Simulation summary

compound	space group	case	method	remark	result
Zn₄Ge₄SiAs₇	P1, no. 1	dopant pair: middle	DFT-HSE06	doubtful: it includes the strain energy of another functional's geometry	binding energy Eb of the defect pair (negative for attraction) -0.040 eV
NaSO2	P2/c	(001) surface, 5.8 Å film	HLE17	-	IP 6.12 eV
Zn₂Hf₃Y₂	R3m, no. 160	Al atom occupying a Zn lattice site (Al_Zn) (next to 4 Hf, 4 Y and 3 Zn), on 1 of 8 sublattice sites	DFT-r2SCAN	-	energy of substitution -0.07 eV
Y₃SeS₂	P3̄m1, no. 164	-	DFT-r2SCAN	-	a 3.961 Å; cell length c 9.724 Å
Bi₈Pt₄Pd₃Ni	P3̄m1, no. 164	-	DFT-r2SCAN	-	calculated density 13.06 g cm⁻³; mean nearest-neighbour distance 2.798 Å; a 8.642 Å; cell length c 5.565 Å; mean Ni–neighbor distance (8 nearest neighbors) 2.801 Å; mean Pd–neighbor distance (8 nearest neighbors) 2.851 Å
Ir₉Nb₂Hf	P3̄m1, no. 164	-	OFR2	-	atomic volume 14.8 Å3/atom
chalcopyrite InCuS₂	I4̄2d, no. 122	Ru atom occupying an In lattice site (Ru_In), on 1 of 8 sublattice sites	DFT-r2SCAN	-	total magnetic moment per cell 1 Bohr magnetons; largest atomic spin magnetic moment 0.738 Bohr magnetons
Pd3Ag2Al	C2/m	Pb substituting for Al, 1 in 6	AM05	-	electronic density of states near the Fermi level (within about 0.4 eV) 0.284 states/eV per atom